First-principles data

Within PBEsol, the In₃As₂Sb(1 0 0) surface (Imm2, #44) (8.9 Å slab) (remark: doubtful: it includes the strain energy of another functional's geometry) is found to have a γ_surf of 0.50 J/m^2.
the NiCu₅(0 1 0) surface (C2/m, #12) (15.1 Å slab) was studied in EAM (force field), where its γ_surf equals 2.29 J/m^2.
Within r2SCAN, the (001) surface of ZrTiO4 (P2/c) (7.6 Å film) is found to have a γ_surf of 1.17 J/m^2.
Within PBEsol, the CuPt-ordered Al₀.₅Ga₀.₅As(112̄0) surface (4.0 Å slab) is found to have a γ_surf of 0.62 J/m^2.
the TiPdSi₂(1 0 0) surface (Pmn2₁, #31) (3.9 Å slab) was studied in PBEsol, where its γ_surf equals 1.47 J/m^2.
Within revPBE+D3(BJ), the InGaAlAs₃(112̄0) surface (P3m1, #156) (4.2 Å slab) (remark: doubtful: it includes the strain energy of another functional's geometry) is found to have a γ_surf of 0.72 J/m^2.
Within revPBE, the α-Sr₂VO₄(0 0 1) surface (19.2 Å slab) is found to have a γ_surf of 0.61 J/m^2.
Within rigid-ion Morse (force field), the ZrGe₂SiO₈(1 0 0) surface (Cmmm, #65) (9.3 Å slab) is found to have a γ_surf of 1.87 J/m^2.
Within MACE-MPA-0 (machine-learned potential), the B31 NiSi(0 0 1) surface (13.8 Å slab) is found to have a γ_surf of 1.89 J/m^2.
Within r2SCAN, the ilmenite-type ZnGeO₃(112̄0) surface (R3̄, #148) (7.5 Å slab) (remark: doubtful: it includes the strain energy of another functional's geometry) is found to have a γ_surf of 1.33 J/m^2.
The (11-20) surface of In2AsSb (P3m1) (6.7 Å film) was studied in PBE+D3(BJ) (remark: doubtful: it includes the strain energy of another functional's geometry), where its γ_surf equals 0.51 J/m^2.
Within LDA, the (110) surface of CuInTe2 (I-42d) (6.5 Å film) (remark: doubtful: it includes the strain energy of another functional's geometry) is found to have a γ_surf of 0.43 J/m^2.
Experimentally, Pd (fcc, Fm-3m) has a mean surface energy of 2.1 J/m². Within PBEsol, the Pd(1 1 0) surface (4.2 Å slab) (remark: doubtful: it includes the strain energy of another functional's geometry) is found to have a γ_surf of 1.99 J/m^2.
Within r2SCAN+rVV10, the (110) surface of Ta2W (P4/mmm) (6.9 Å film) (remark: doubtful: it includes the strain energy of another functional's geometry) is found to have a γ_surf of 3.24 J/m^2.
Within LDA, the (001) surface of MoCr2Ge6 (C222) (20.0 Å film) (remark: doubtful) is found to have a γ_surf of 1.50 J/m^2.
the A-type Ce₂O₃(0001) surface (11.9 Å slab) was studied in PBEsol, where its γ_surf equals 0.82 J/m^2.
The (010) surface of RhWO2S2 (Cmmm) (8.0 Å film) was studied in PBEsol, where its γ_surf equals 0.73 J/m^2.
the ordered In₀.₅Ga₀.₅N(0 1 0) surface (Pmc2₁, #26) (17.7 Å slab) was studied in PET-OMat-S+D3(BJ) (machine-learned potential), where its γ_surf equals 1.73 J/m^2.
Within r2SCAN, the (001) surface of SnTe2 (Pa-3) (7.5 Å film) (remark: doubtful: it includes the strain energy of another functional's geometry) is found to have a γ_surf of 0.06 J/m^2.
Within PBEsol, the (100) surface of BAlN2 (Pmn21) (9.9 Å film) is found to have a γ_surf of 0.94 J/m^2.
Within SevenNet-0+D3(BJ) (machine-learned potential), the Ca₄AsSbO(1 0 0) surface (I4mm, #107) (4.6 Å slab) is found to have a γ_surf of 0.88 J/m^2.
Within PBEsol, the B27-TiB(0 0 1) surface (9.1 Å slab) is found to have a γ_surf of 3.40 J/m^2.
The (100) surface of Li2AgSb (Cmcm) (8.1 Å film) was studied in revPBE+D3(BJ) (remark: doubtful: it includes the strain energy of another functional's geometry), where its γ_surf equals 0.83 J/m^2.
The (001) surface of Sr2PdO3 (Immm) (12.7 Å film) was studied in MACE-MPA-0 (machine-learned potential), where its γ_surf equals 0.65 J/m^2.
Within PBEsol, the ordered BiSbS₀.₅Te₂.₅(0 1 0) surface (Cm, #8) (8.5 Å slab) is found to have a γ_surf of 0.34 J/m^2.
Within PBE, the (11-20) surface of AlB2-type ZrB2 (P6/mmm) (6.3 Å film) (remark: doubtful: it includes the strain energy of another functional's geometry) is found to have a γ_surf of 3.38 J/m^2.
Within revTPSS, the cubic SrSi₂(0 0 1) surface (9.7 Å slab) (remark: doubtful: it includes the strain energy of another functional's geometry) is found to have a γ_surf of 0.90 J/m^2.
Within r2SCAN+rVV10, the TiCoSi₄(0 1 0) surface (Amm2, #38) (6.9 Å slab) (remark: doubtful: it includes the strain energy of another functional's geometry) is found to have a γ_surf of 1.53 J/m^2.
The (10-10) surface of PdNiSi (P-62m) (21.3 Å film) was studied in r2SCAN (remark: doubtful: it includes the strain energy of another functional's geometry), where its γ_surf equals 1.87 J/m^2.
Within PBEsol, the rock-salt InTe(1 1 0) surface (13.1 Å slab) (remark: doubtful) is found to have a γ_surf of 0.41 J/m^2.
the In₅P₃Bi₂(1 0 0) surface (I4̄m2, #119) (4.4 Å slab) was studied in revPBE (remark: doubtful: it includes the strain energy of another functional's geometry), where its γ_surf equals 0.23 J/m^2.
Within PBEsol, the (11-20) surface of Pb2SSe (R-3m) (8.6 Å film) (remark: doubtful: it includes the strain energy of another functional's geometry) is found to have a γ_surf of 0.45 J/m^2.